We ran HISS on an O vacancy with added H near the interface of Al2O3 on GaN(0001) (4.8 Å into the amorphous Al2O3 from interface 1, the Ga face, (0001), of GaN against Al2O3) (remark: one site in one model; includes a wider rearrangement of the stack; the same calculation in HSE06 missed its lab check) and found that its +1/-1 trap level above the GaN valence band edge is 3.91 eV.

When an N vacancy with added S near the interface of Si3N4 on the polar faces of GaN (at a depth of 1.4 Å in GaN, measured from interface 1 between its Ga face (0001) and Si3N4) is calculated with TASK (remark: one site in one model; one charge is only metastable; the same calculation in HSE06 missed its lab check), the +1/-1 trap level above the GaN valence band edge is 3.63 eV.